Simulation summary

| crystal | system | theory | remark | share of the named motion in the band [%] |
|---|---|---|---|---|
| alpha-cristobalite SiO₂ (101) surface carrying 4.9 × 10¹⁴ single silanols/cm² | band of the rock of CH2 bonded to C and N (mixed with the torsion of OH bonded to Si; C-C stretch of CH2 bonded to two C; the 2nd highest in wavenumber of 4 such; one mode per cell) at the reacting site after the step O-H* + SiMe3(NC4H8) → O-SiMe2(NC4H8)* + CH4, 1.6 nm² surface cell | r2SCAN+rVV10 | the product may have lower forms | 29 |